Simulation summary

A neutral Ti vacancy in Hf2TiTe6 [P-3m1] (36-atom cell) was studied in r²SCAN+D3(BJ), where its average displacement of first-nearest-neighbor atoms away from the defect site equals -0.093 Å and its largest displacement of a host atom equals 0.610 Å.
Within r2SCAN, a neutral Ru-on-Al antisite (next to 8 Al, 4 Co, 1 Cu and 1 Ru) in RuCo3CuAl3 [P4mm] (32-atom cell) is found to have an average displacement of first-nearest-neighbor atoms away from the defect site of 0.000 Å and a largest displacement of a host atom of 0.141 Å.
A neutral Ir vacancy (site 1 of 3) in Ca2Ir4Ga3Sn [P-4m2] (30-atom cell) was studied in r2SCAN, where its average displacement of first-nearest-neighbor atoms away from the defect site equals -0.088 Å and its largest displacement of a host atom equals 0.102 Å.
Within PBEsol, a neutral Br vacancy in RbKBrI [P4/mmm] (32-atom cell) is found to have an average displacement of first-nearest-neighbor atoms away from the defect site of 0.122 Å and a largest displacement of a host atom of 0.257 Å.
Within r2SCAN, a neutral Sn vacancy (5-fold site) in Sr3Pd4Sn7 [P-1] (28-atom cell) is found to have an average displacement of first-nearest-neighbor atoms away from the defect site of -0.017 Å and a largest displacement of a host atom of 0.946 Å.
A neutral Ga vacancy in Hf2Ga2Al [P4/mbm] (40-atom cell) was studied in r2SCAN, where its average displacement of first-nearest-neighbor atoms away from the defect site equals -0.088 Å and its largest displacement of a host atom equals 0.189 Å.
A neutral Tl vacancy in Na2AgTlF6 [R3] (40-atom cell) was studied in HSE06, where its average displacement of first-nearest-neighbor atoms away from the defect site equals 0.327 Å and its largest displacement of a host atom equals 0.564 Å.
Within r2SCAN, a neutral As vacancy (site 2 of 7) in Ga2Al5As7 [R3m] (42-atom cell) is found to have an average displacement of first-nearest-neighbor atoms away from the defect site of -0.207 Å and a largest displacement of a host atom of 0.517 Å.
Within r²SCAN+rVV10, a neutral Se antisite on the Mo site (site 1 of 3) in Mo3SnS6Se2 [P3m1] (36-atom cell) is found to have an average displacement of first-nearest-neighbor atoms away from the defect site of 0.147 Å and a largest displacement of a host atom of 0.200 Å.
Within r2SCAN, a neutral N vacancy in Zr4GaSnN2 [P-6m2] (32-atom cell) is found to have an average displacement of first-nearest-neighbor atoms away from the defect site of 0.042 Å and a largest displacement of a host atom of 0.051 Å.
Within r2SCAN, a neutral Fe vacancy in ZrFeRhGa [F-43m] (32-atom cell) is found to have an average displacement of first-nearest-neighbor atoms away from the defect site of -0.021 Å and a largest displacement of a host atom of 0.081 Å.
A neutral Fe-on-La antisite in La2FeZnO6 [R-3] (40-atom cell) was studied in r2SCAN, where its average displacement of first-nearest-neighbor atoms away from the defect site equals -0.082 Å and its largest displacement of a host atom equals 0.486 Å.